Simulation summary

rev-vdW-DF2 run on α-cristobalite SiO2(101) with 4.9 single silanols per nm², band of the antisymmetric Ti-Cl stretch of Cl bonded to Ti (mixed with the bend of OH bonded to Hf and Ti; Hf-O stretch of OH bonded to Hf and Ti; the higher in wavenumber of 2 such; one mode per cell) at the reacting site after the step Hf-O-H* + TiCl4 → Hf-O-TiCl3* + HCl (earlier: HfCl4 binds at O-H and loses Cl as HCl, then H2O replaces the grafted group's Cl with OH, releasing HCl (three times)), 1.6 nm² cell (remark: not checked against measurements; the product may have lower forms) finished: IR intensity per cell with the field normal to the surface = 140 km/mol